Computed values

According to DFT (r2SCAN), LuH3 (P-3c1) has a minimum lutetium–hydrogen bond distance d_min of 2.06 Å and a d_NN(H–H) of 2.08 Å.
At the DFT (r2SCAN) level, Ca3GeO4Cl2 (Pnma) (at 300 K) shows a median heat-carrier MFP of 4.6 nm, a median heat-carrier speed of 2.1 km s⁻¹ and a κ-weighted median phonon relaxation time of 2.2 ps.